Calculated properties

YbH2 (Fm-3m); DFT (r2SCAN); Yb 5d PDOS at E_F (states/eV/Yb atom): 0.43; Yb 4f PDOS at E_F (states/eV/Yb atom): 2.88; H 1s PDOS at E_F (states/eV/H atom): 0.025
Sc₄O₃N (Pm3̄m); DFT (r2SCAN); Sc 3d PDOS at E_F (states/eV/Sc atom): 0.58; O 2p PDOS at E_F (states/eV/O atom): 0.056; N 2p PDOS at E_F (states/eV/N atom): 0.065
Sr2InSnSe5 (Cmc21); r2SCAN+rVV10; Sr 4d PDOS at E_F (states/eV/Sr atom): 0.10; In 5s PDOS at E_F (states/eV/In atom): 0.072; In 5p PDOS at E_F (states/eV/In atom): 0.066; Sn 5s PDOS at E_F (states/eV/Sn atom): 1.03; Sn 5p PDOS at E_F (states/eV/Sn atom): 0.16; Se 4p PDOS at E_F (states/eV/Se atom): 0.43
Zr₁₁Pt₄Zn₉ (Cmmm); DFT (r2SCAN); Zr 4d PDOS at E_F (states/eV/Zr atom): 0.79; Pt 5d PDOS at E_F (states/eV/Pt atom): 0.19; Zn 3d PDOS at E_F (states/eV/Zn atom): 0.010
NbV₂O₇ (Pa3̄); r2SCAN+U; Nb 4d PDOS at E_F (states/eV/Nb atom): 0.60; V 3d PDOS at E_F (states/eV/V atom): 0.89; O 2p PDOS at E_F (states/eV/O atom): 0.078
Y₂CuAgSn₂ (Pm); DFT (r2SCAN); Y 4d PDOS at E_F (states/eV/Y atom): 0.25; Cu 3d PDOS at E_F (states/eV/Cu atom): 0.025; Ag 4d PDOS at E_F (states/eV/Ag atom): 0.016; Sn 5s PDOS at E_F (states/eV/Sn atom): 0.001; Sn 5p PDOS at E_F (states/eV/Sn atom): 0.086
CaYPd₂P₂ (P3̄m1); DFT (r2SCAN); Ca 3d PDOS at E_F (states/eV/Ca atom): 0.094; Y 4d PDOS at E_F (states/eV/Y atom): 0.20; Pd 4d PDOS at E_F (states/eV/Pd atom): 0.17; P 3p PDOS at E_F (states/eV/P atom): 0.23
Fe3Rh3Ir2 (Pmmm); DFT (r2SCAN); Fe 3d PDOS at E_F (states/eV/Fe atom): 0.46; Rh 4d PDOS at E_F (states/eV/Rh atom): 0.80; Ir 5d PDOS at E_F (states/eV/Ir atom): 0.73
Au₂In₃ (P6₃/mmc); DFT (r2SCAN); Au 5d PDOS at E_F (states/eV/Au atom): 0.072; In 5s PDOS at E_F (states/eV/In atom): 0.092; In 5p PDOS at E_F (states/eV/In atom): 0.40
Fe4Rh3Pd (P4/mmm); DFT (r2SCAN); Fe 3d PDOS at E_F (states/eV/Fe atom): 1.02; Rh 4d PDOS at E_F (states/eV/Rh atom): 0.23; Pd 4d PDOS at E_F (states/eV/Pd atom): 0.42
CrTa₂Se₆ (C2/m); r2SCAN+rVV10; Cr 3d PDOS at E_F (states/eV/Cr atom): 0.19; Ta 5d PDOS at E_F (states/eV/Ta atom): 0.72; Se 4p PDOS at E_F (states/eV/Se atom): 0.11
BaMgBiSb (I4/mmm); r2SCAN+rVV10; Ba 5d PDOS at E_F (states/eV/Ba atom): 0.25; Bi 6s PDOS at E_F (states/eV/Bi atom): 0.00; Bi 6p PDOS at E_F (states/eV/Bi atom): 0.019; Sb 5s PDOS at E_F (states/eV/Sb atom): 0.011; Sb 5p PDOS at E_F (states/eV/Sb atom): 0.42
Sc₂FeCu (Fm3̄m); DFT (r2SCAN); Sc 3d PDOS at E_F (states/eV/Sc atom): 0.83; Fe 3d PDOS at E_F (states/eV/Fe atom): 0.88; Cu 3d PDOS at E_F (states/eV/Cu atom): 0.17
Cu₃Zn₂ (C2/m); DFT (r2SCAN); Cu 3d PDOS at E_F (states/eV/Cu atom): 0.072; Zn 3d PDOS at E_F (states/eV/Zn atom): 0.007
RuPdGa₂ (Fm3̄m); DFT (r2SCAN); Ru 4d PDOS at E_F (states/eV/Ru atom): 0.80; Pd 4d PDOS at E_F (states/eV/Pd atom): 0.29; Ga 4s PDOS at E_F (states/eV/Ga atom): 0.052; Ga 4p PDOS at E_F (states/eV/Ga atom): 0.17
La2PdGa4Al3 (P-4m2); DFT (r2SCAN); La 5d PDOS at E_F (states/eV/La atom): 0.49; La 4f PDOS at E_F (states/eV/La atom): 0.10; Pd 4d PDOS at E_F (states/eV/Pd atom): 0.23; Ga 4s PDOS at E_F (states/eV/Ga atom): 0.051; Ga 4p PDOS at E_F (states/eV/Ga atom): 0.27; Al 3p PDOS at E_F (states/eV/Al atom): 0.16
V₂W₃Mo (C2/m); DFT (r2SCAN); V 3d PDOS at E_F (states/eV/V atom): 0.59; W 5d PDOS at E_F (states/eV/W atom): 0.28; Mo 4d PDOS at E_F (states/eV/Mo atom): 0.31
Ca₂ZrPt₃Ge₄ (P4̄m2); DFT (r2SCAN); Ca 3d PDOS at E_F (states/eV/Ca atom): 0.19; Zr 4d PDOS at E_F (states/eV/Zr atom): 0.71; Pt 5d PDOS at E_F (states/eV/Pt atom): 0.29; Ge 4s PDOS at E_F (states/eV/Ge atom): 0.051; Ge 4p PDOS at E_F (states/eV/Ge atom): 0.32
Ti3TaIr12 (P4/mmm); DFT (r2SCAN); Ti 3d PDOS at E_F (states/eV/Ti atom): 0.28; Ta 5d PDOS at E_F (states/eV/Ta atom): 0.20; Ir 5d PDOS at E_F (states/eV/Ir atom): 0.55
La₂Ir₃PtSi₄ (P4̄m2); DFT (r2SCAN); La 5d PDOS at E_F (states/eV/La atom): 0.61; La 4f PDOS at E_F (states/eV/La atom): 0.073; Ir 5d PDOS at E_F (states/eV/Ir atom): 0.45; Pt 5d PDOS at E_F (states/eV/Pt atom): 0.27; Si 3p PDOS at E_F (states/eV/Si atom): 0.33
LiCe₂O₂S₂ (C2/m); DFT (r2SCAN); Ce 5d PDOS at E_F (states/eV/Ce atom): 0.058; Ce 4f PDOS at E_F (states/eV/Ce atom): 2.83; O 2p PDOS at E_F (states/eV/O atom): 0.024; S 3p PDOS at E_F (states/eV/S atom): 0.027
HfRh₅As (P4/mmm); DFT (r2SCAN); Hf 5d PDOS at E_F (states/eV/Hf atom): 0.24; Rh 4d PDOS at E_F (states/eV/Rh atom): 0.69; As 4s PDOS at E_F (states/eV/As atom): 0.066; As 4p PDOS at E_F (states/eV/As atom): 0.16
Ba₃PaZr₂O₉ (P3̄m1); DFT (r2SCAN); Ba 5d PDOS at E_F (states/eV/Ba atom): 0.047; Pa 6d PDOS at E_F (states/eV/Pa atom): 0.044; Pa 5f PDOS at E_F (states/eV/Pa atom): 2.32; Zr 4d PDOS at E_F (states/eV/Zr atom): 0.093; O 2p PDOS at E_F (states/eV/O atom): 0.001
PdCu₂Au₆ (C2/m); DFT (r2SCAN); Pd 4d PDOS at E_F (states/eV/Pd atom): 0.34; Cu 3d PDOS at E_F (states/eV/Cu atom): 0.11; Au 5d PDOS at E_F (states/eV/Au atom): 0.091
SrAuZn₂Sn (I4mm); DFT (r2SCAN); Sr 4d PDOS at E_F (states/eV/Sr atom): 0.45; Au 5d PDOS at E_F (states/eV/Au atom): 0.062; Zn 3d PDOS at E_F (states/eV/Zn atom): 0.007; Sn 5s PDOS at E_F (states/eV/Sn atom): 0.030; Sn 5p PDOS at E_F (states/eV/Sn atom): 0.38
La₃Sb₂As (Immm); r2SCAN+rVV10; La 5d PDOS at E_F (states/eV/La atom): 0.059; La 4f PDOS at E_F (states/eV/La atom): 0.015; Sb 5s PDOS at E_F (states/eV/Sb atom): 0.00; Sb 5p PDOS at E_F (states/eV/Sb atom): 0.066; As 4s PDOS at E_F (states/eV/As atom): 0.00; As 4p PDOS at E_F (states/eV/As atom): 0.037
LaCoIn2Te (P4/mmm); r2SCAN+rVV10; La 5d PDOS at E_F (states/eV/La atom): 0.17; La 4f PDOS at E_F (states/eV/La atom): 0.067; Co 3d PDOS at E_F (states/eV/Co atom): 0.12; In 5s PDOS at E_F (states/eV/In atom): 0.010; In 5p PDOS at E_F (states/eV/In atom): 0.24; Te 5s PDOS at E_F (states/eV/Te atom): 0.004
PrHg (Pm-3m); DFT (r2SCAN); Pr 5d PDOS at E_F (states/eV/Pr atom): 1.54; Hg 5d PDOS at E_F (states/eV/Hg atom): 0.034
WPt₆Cu₅ (Cmmm); DFT (r2SCAN); W 5d PDOS at E_F (states/eV/W atom): 1.04; Pt 5d PDOS at E_F (states/eV/Pt atom): 0.38; Cu 3d PDOS at E_F (states/eV/Cu atom): 0.20
CaLaAuSi₃ (Fmmm); DFT (r2SCAN); Ca 3d PDOS at E_F (states/eV/Ca atom): 0.46; La 5d PDOS at E_F (states/eV/La atom): 0.86; La 4f PDOS at E_F (states/eV/La atom): 0.077; Au 5d PDOS at E_F (states/eV/Au atom): 0.059; Si 3p PDOS at E_F (states/eV/Si atom): 0.15
HfTi2AgN (P4/mmm); DFT (r2SCAN); Hf 5d PDOS at E_F (states/eV/Hf atom): 0.38; Ti 3d PDOS at E_F (states/eV/Ti atom): 0.78; Ag 4d PDOS at E_F (states/eV/Ag atom): 0.054; N 2p PDOS at E_F (states/eV/N atom): 0.029
ZrVGe (I4/mmm); DFT (r2SCAN); Zr 4d PDOS at E_F (states/eV/Zr atom): 0.38; V 3d PDOS at E_F (states/eV/V atom): 0.51; Ge 4s PDOS at E_F (states/eV/Ge atom): 0.002; Ge 4p PDOS at E_F (states/eV/Ge atom): 0.075